Calculated properties

[r2SCAN with HSE06 band edges] monoclinic BaIn₂O₄ (space group P2₁/m), Mg substitutional on In, Wyckoff position 2e at (0.84, 0.25, 0.89) (remark: further charges may be stable): emission width at 300 K (electron capture at charge 0) = 0.55 eV
[HSE] anatase titania, interstitial Pt atom: emission width at 300 K (electron capture at charge +5) = 0.63 eV